- p(2×1)-O/W(110) (0.5 ML, threefold hollow), surface W atom (bonded to 2 O and 10 W, and to C of the adsorbate; 1.1 Å below the adsorbate-free surface's top heavy atom) beside the adsorbed product of the step ZnEt2 → ZnEt* + Et*, θ = 0.88 nm⁻²: RPBE ΔSCF on r2SCAN+rVV10 geometries (remark: its lab check passed, but had no case like this; the product may have lower forms) E_B(W 4f7/2) (E_F = 0, calibrated to one experimental line) 31.85 eV, XPS chemical shift of W 4f7/2 from the substrate component 0.46 eV